{"formula": "Sc3SeS2", "sg": "Immm", "xc": "SevenNet-0 (machine-learned potential)", "softest optical mode frequency at q = 0 (negative if unstable) [cm⁻¹]": 91.86}
{"formula": "Sr3Ti2SnO9", "sg": "P-3m1", "case": "zirconium substituting for titanium, substituted fraction x = 1/4", "xc": "DD-r²SCANH", "calculated largest gap near EF [eV]": 4.816, "calculated E_gap (HOMO-LUMO) [eV]": 4.816}
{"formula": "YNiSiN", "case": "film, in (100) orientation,, ~7 Å thick, indexed on the ordered crystal's axes, outermost Ni replaced by Cu", "xc": "r2SCAN", "electronic density of states near the Fermi level (within about 0.2 eV) [states/eV per atom]": 0.346, "spin polarization P close to the Fermi level [%]": -11.58, "max. atomic spin moment ms [μB]": 0.157}
{"formula": "FePt9Cu2", "sg": "P4/mmm", "case": "neutral platinum-site vacancy (site 1 of 4), 48 atoms per supercell", "xc": "PBEsol", "remark": "not the ground state", "electronic density of states near the Fermi level (within about 0.4 eV) [states/eV per atom]": 0.901, "spin polarization P close to the Fermi level [%]": -10.41, "max. atomic spin moment ms [μB]": 3.192}
{"formula": "Cs2SnBr4I2", "sg": "I4/mmm", "xc": "AM05", "remark": "doubtful: it includes the strain energy of another functional's geometry", "enthalpy of formation [eV per atom]": -1.35}
{"formula": "PdCu5", "sg": "Cmmm", "case": "(100)-oriented surface, 5.5 Å thick", "xc": "EV93", "electronic density of states near the Fermi level (within about 0.2 eV) [states/eV per atom]": 0.310}
{"formula": "KNaPdS2", "sg": "Cmc21", "case": "neutral Pd vacancy, 50-atom cell", "xc": "r²SCAN+D3(BJ)", "max. atomic spin moment ms [μB]": 0.240}
{"formula": "Hf2Pd9Bi", "sg": "P4/mmm", "case": "neutral Bi-on-Pd antisite (site 1 of 4), 24-atom cell", "xc": "r²SCAN+SOC", "electronic density of states near the Fermi level (within about 0.4 eV) [states/eV per atom]": 0.294}
{"formula": "Ti4TaRu3Cu2", "sg": "Cm", "case": "neutral Ti-on-Ru antisite (next to 3 Ta and 5 Ti), 30-atom cell, from the pure elements", "xc": "r²SCAN+SOC", "remark": "doubtful: it includes the strain energy of another functional's geometry", "E_form [eV]": 1.81}
{"formula": "Yb4Rh7Sb6", "sg": "Im-3m", "xc": "r²SCAN+rVV10", "electronic density of states near the Fermi level (within about 0.4 eV) [states/eV per atom]": 3.658}
{"formula": "CsRbHg2", "sg": "P-1", "xc": "PBEsol", "electronic density of states near the Fermi level (within about 0.4 eV) [states/eV per atom]": 0.632, "mixing energy relative to CsHg and RbHg in the P-1 structure [meV/atom]": 2.209}
{"formula": "CaMn4Al8", "sg": "I4/mmm", "case": "nickel substituting for manganese, doped with 25% nickel", "xc": "AM05", "electronic density of states near the Fermi level (within about 0.4 eV) [states/eV per atom]": 0.728, "spin polarization P close to the Fermi level [%]": -21.92, "net magnetic moment of the simulation cell (spin only) [μB]": 6.249, "max. atomic spin moment ms [μB]": 2.137}